TaNi3 (010) on top of Cu2CdGeTe4 (001) by r2SCAN+rVV10 → smallest cross-interface atomic separation 2.33 angstrom, interfacial dipole energy 0.24 eV
Al in place of Ge or Si at the interface of NiSi0.5Ge0.5(10-1) on Si0.5Ge0.5(111), 1.88×10¹⁴ per cm² by hybrid DFT (HSE06) (remark: a nearly equal site gives another shift; an idealized interface; the same calculation in r2SCAN failed its lab check) → electron Schottky barrier height 0.51 eV, p-type Schottky barrier height 0.41 eV
Ni3Sn4 (001) on top of LaN (100) by r2SCAN+rVV10 → smallest cross-interface atomic separation 1.85 angstrom, interfacial dipole energy 1.98 eV
Ca0.5Pb0.5Sn0.75Ti0.25O3/KTa0.25Sb0.75O3 heterojunction, strained to Ca0.5Pb0.5Sn0.75Ti0.25O3 (001) by a dielectric-dependent hybrid + spin-orbit coupling (remark: this method failed a lab check: barrier for electrons) → CBO (KTa0.25Sb0.75O3 − Ca0.5Pb0.5Sn0.75Ti0.25O3) -1.991 eV
crystalline W3Au/a-Al2O3 by DFT (r2SCAN) (remark: a learned potential made the glass) → work function of the metal surface exposed by separating the interface 4.882 eV, unrelaxed work of adhesion 2.243 J/m²
crystalline Mo3VC4/a-HfO2 by DFT (r2SCAN) (remark: a learned potential made the glass) → work function of the metal surface exposed by separating the interface 4.146 eV, unrelaxed work of adhesion 1.268 J/m²
MgGeP2 (110) on top of PtO2 (010) by r2SCAN+rVV10 → W_sep 3.14 J/m², smallest cross-interface atomic separation 1.60 angstrom, interfacial dipole energy -2.14 eV
ZrSe3 monolayer on a graphite electrode by r2SCAN+rVV10 with HSE06 band edges (remark: this method failed a lab check: a barrier's change between two contacts, against spectra) → ΦBn 0.381 eV, ΦBp 0.843 eV
Nb5Sb4/Si (110) Schottky contact by r2SCAN with HSE06 band edges (remark: this method failed its lab check) → ΦBn 0.49 eV, ΦBp 0.63 eV
Im-3m W(110) on R-3m KTbS2(0001) by r2SCAN+rVV10 → smallest cross-interface atomic separation 3.67 angstrom, interfacial dipole energy 2.86 eV
R-3m YOF(0001) on Pm-3m RuAl(111) by r2SCAN+rVV10 (remark: this method missed its lab check) → out-of-plane ε∞ of the film 3.11
crystalline Ta on amorphous Al2O3 with 7 O/nm² between them by DFT (r2SCAN) (remark: a learned potential made the glass; this method failed its lab check) → WF_eff 3.933 eV